{"compound": "trigonal CsK5P2", "space_group": "P3m1, #156", "method": "DFT-PBEsol", "modulus of rigidity (Hill average) [GPa]": 5.76, "aggregate Young's modulus Y (VRH) [GPa]": 15.29, "elastic stiffness constant C11 [GPa]": 23.31, "elastic stiffness constant C12 [GPa]": 14.49, "elastic stiffness constant C13 [GPa]": 6.77}
{"compound": "C7H6ClNO2", "space_group": "P-1", "system": "at 1.5 GPa", "method": "DFT-r2SCAN", "remark": "doubtful", "electron effective mass m* [m_e]": 4.41}